DFT results

TiMo (space group Cmmm), neutral titanium vacancy (V$_{\mathrm{Ti}}$), 32-atom supercell, Ti-rich conditions by PBEsol -> defect formation enthalpy ΔH$_{f}$ 2.84 eV
Pb$_{2}$SnBr$_{2}$I$_{4}$ (space group P3m1), neutral lead vacancy (V$_{\mathrm{Pb}}$) (next to 3 Br and 3 I), 36-atom cell, μ$_{i}$ = μ$_{i}$(pure element) by PET-OMat-S+D3(BJ) (machine-learned potential) -> defect formation enthalpy ΔH$_{f}$ 3.45 eV
potassium tetrachloropalladate(II) (space group P4/mmm), neutral chlorine vacancy (V$_{\mathrm{Cl}}$), +0.75% biaxial (001) strain, 28-atom supercell, elemental reference states by LDA (remark: doubtful: it includes the strain energy of another functional's geometry) -> defect formation enthalpy ΔH$_{f}$ 2.89 eV
Ge$_{5}$Si$_{2}$C (space group P3m1), neutral carbon vacancy (V$_{\mathrm{C}}$), 32-atom cell, μ$_{i}$ = μ$_{i}$(pure element) by LAK (remark: doubtful: it includes the strain energy of another functional's geometry) -> defect formation enthalpy ΔH$_{f}$ -1.29 eV
MoNbS$_{4}$ (space group P$\bar{6}$m2), neutral molybdenum self-interstitial (Mo$_{\mathrm{i}}$), 24-atom cell, μ$_{i}$ = μ$_{i}$(pure element) by PBE+D3(BJ) -> defect formation enthalpy ΔH$_{f}$ -0.43 eV
marshite (copper(I) iodide), neutral copper vacancy (V$_{\mathrm{Cu}}$), 32-atom supercell, Cu-rich conditions by LDA -> defect formation enthalpy ΔH$_{f}$ -0.82 eV
ordered Hf$_{0.75}$Zr$_{0.25}$N (space group P4/mmm), neutral antisite zirconium on the hafnium sublattice (Zr$_{\mathrm{Hf}}$) (site 2 of 2), 32-atom cell, μ$_{i}$ = μ$_{i}$(pure element) by AM05 (remark: doubtful: it includes the strain energy of another functional's geometry) -> defect formation enthalpy ΔH$_{f}$ -0.09 eV
GST124, neutral antisite tellurium on the germanium sublattice (Te$_{\mathrm{Ge}}$) in a sheet, 28-atom cell, μ$_{i}$ = μ$_{i}$(pure element) by BLYP (remark: doubtful: it includes the strain energy of another functional's geometry) -> defect formation enthalpy ΔH$_{f}$ 1.01 eV
rhombohedral BiFeO3 (space group R3c), neutral Fe vacancy, 30-atom cell, from the pure elements by RPBE (remark: doubtful: it includes the strain energy of another functional's geometry) -> defect formation enthalpy ΔH$_{f}$ 3.39 eV
gallium selenide, neutral antisite selenium on the gallium sublattice (Se$_{\mathrm{Ga}}$) in a sheet, 64-atom supercell, Ga-rich conditions by SevenNet-0 (machine-learned potential) -> defect formation enthalpy ΔH$_{f}$ 3.05 eV
ordered FeSi$_{0.75}$Ge$_{0.25}$ (space group R3), neutral antisite iron on the silicon sublattice (Fe$_{\mathrm{Si}}$), 32-atom cell, μ$_{i}$ = μ$_{i}$(pure element) by r2SCAN (remark: doubtful: the cells may be in different spin or electronic states, so their differences needn't come from the stated change) -> defect formation enthalpy ΔH$_{f}$ 0.37 eV
rhombohedral cesium germanium bromide, neutral bromine self-interstitial (Br$_{\mathrm{i}}$), 35-atom cell, μ$_{i}$ = μ$_{i}$(pure element) by PBEsol -> defect formation enthalpy ΔH$_{f}$ 0.25 eV
ordered Sn$_{0.2}$Ge$_{0.8}$ (space group Cm), neutral germanium vacancy (V$_{\mathrm{Ge}}$) (site 5 of 5), 30-atom supercell, Ge-rich conditions by PBE (remark: doubtful: it includes the strain energy of another functional's geometry) -> defect formation enthalpy ΔH$_{f}$ 1.51 eV
Ni2Al5 (space group P63/mmc), neutral Al vacancy (next to 6 Al and 6 Ni), 28-atom cell, Ni-rich by SevenNet-l3i5 (machine-learned potential) -> defect formation enthalpy ΔH$_{f}$ -0.25 eV
NbMoS$_{2}$Se$_{2}$ (space group P3m1), neutral selenium vacancy (V$_{\mathrm{Se}}$) (next to 3 Mo), 24-atom cell, μ$_{i}$ = μ$_{i}$(pure element) by PET-MAD-S 1.6 (machine-learned potential) (remark: doubtful: it includes the strain energy of another functional's geometry) -> defect formation enthalpy ΔH$_{f}$ 2.85 eV
GeSi$_{11}$ (space group P$\bar{4}$m2), neutral silicon vacancy (V$_{\mathrm{Si}}$) (site 3 of 6), 48-atom supercell, Si-rich conditions by SevenNet-l3i5 (machine-learned potential) -> defect formation enthalpy ΔH$_{f}$ 2.37 eV
ordered W$_{0.25}$Mo$_{0.75}$Se$_{0.5}$Te$_{1.5}$ (space group P3m1), neutral antisite selenium on the tellurium sublattice (Se$_{\mathrm{Te}}$) (site 5 of 6), 36-atom cell, μ$_{i}$ = μ$_{i}$(pure element) by PBE (remark: doubtful: it includes the strain energy of another functional's geometry) -> defect formation enthalpy ΔH$_{f}$ -0.93 eV
GeSi$_{2}$N$_{4}$ (space group Cc), neutral germanium vacancy (V$_{\mathrm{Ge}}$), 28-atom cell, μ$_{i}$ = μ$_{i}$(pure element) by PBEsol (remark: doubtful: it includes the strain energy of another functional's geometry) -> defect formation enthalpy ΔH$_{f}$ 8.62 eV
Ca$_{2}$ZnN$_{2}$ (space group I4/mmm), neutral nitrogen vacancy (V$_{\mathrm{N}}$), 25-atom cell, μ$_{i}$ = μ$_{i}$(pure element) by PBEsol -> defect formation enthalpy ΔH$_{f}$ 1.70 eV
HfSeTe, neutral antisite tellurium on the selenium sublattice (Te$_{\mathrm{Se}}$) in a sheet, 36-atom cell, μ$_{i}$ = μ$_{i}$(pure element) by PBEsol -> defect formation enthalpy ΔH$_{f}$ 0.83 eV
In3AlO6 (space group R3), neutral In vacancy (site 2 of 3), 40-atom cell, from the pure elements by PET-OMat-S (machine-learned potential) -> defect formation enthalpy ΔH$_{f}$ 7.29 eV
TiMo$_{6}$ (space group P$\bar{1}$), neutral carbon interstitial (C$_{\mathrm{i}}$), 28-atom supercell, Ti-rich conditions by r²SCAN+D3(BJ)-ATM (remark: doubtful: it includes the strain energy of another functional's geometry) -> defect formation enthalpy ΔH$_{f}$ 0.62 eV
ordered Zr$_{0.5}$Ti$_{0.5}$H (space group Pmmm), neutral zirconium vacancy (V$_{\mathrm{Zr}}$), 32-atom cell, μ$_{i}$ = μ$_{i}$(pure element) by PBEsol -> defect formation enthalpy ΔH$_{f}$ 2.46 eV
Pd6Si2Ge (space group P3), neutral Pd vacancy (4-fold site), 27-atom cell, from the pure elements by PBE (remark: doubtful: it includes the strain energy of another functional's geometry) -> defect formation enthalpy ΔH$_{f}$ 1.20 eV
ordered Ge$_{0.0625}$Si$_{0.9375}$ (space group P3m1), neutral silicon vacancy (V$_{\mathrm{Si}}$) (site 13 of 15), 48-atom supercell, Ge-rich conditions by MACE-MPA-0 (machine-learned potential) (remark: doubtful) -> defect formation enthalpy ΔH$_{f}$ 2.77 eV
In$_{3}$As$_{2}$Sb (space group I$\bar{4}$m2), neutral arsenic self-interstitial (As$_{\mathrm{i}}$), 30-atom cell, μ$_{i}$ = μ$_{i}$(pure element) by r2SCAN (remark: doubtful: it includes the strain energy of another functional's geometry) -> defect formation enthalpy ΔH$_{f}$ 2.62 eV
CuPt-type GaAs$_{0.5}$Sb$_{0.5}$, neutral antimony vacancy (V$_{\mathrm{Sb}}$), 28-atom cell, μ$_{i}$ = μ$_{i}$(pure element) by PBE -> defect formation enthalpy ΔH$_{f}$ 2.20 eV
Li2Co3NbO8 (space group P63mc), neutral Li vacancy (site 1 of 2), 28-atom cell, from the pure elements by PBE -> defect formation enthalpy ΔH$_{f}$ 3.82 eV
BaPbSn$_{2}$O$_{6}$ (space group Amm2), neutral tin vacancy (V$_{\mathrm{Sn}}$), 30-atom cell, μ$_{i}$ = μ$_{i}$(pure element) by PBE -> defect formation enthalpy ΔH$_{f}$ 6.65 eV
InGa2AlS6 (space group R3), neutral Li interstitial, 30-atom cell, from the pure elements by rev-vdW-DF2 (remark: doubtful: it includes the strain energy of another functional's geometry) -> defect formation enthalpy ΔH$_{f}$ -0.93 eV
RhPt (space group R-3m), neutral Rh vacancy, 32-atom cell, Pt-rich by SevenNet-l3i5 (machine-learned potential) -> defect formation enthalpy ΔH$_{f}$ 0.65 eV
PdSe2 (space group Pa-3), neutral Se vacancy, 24-atom cell, Se-rich by PBE -> defect formation enthalpy ΔH$_{f}$ 0.97 eV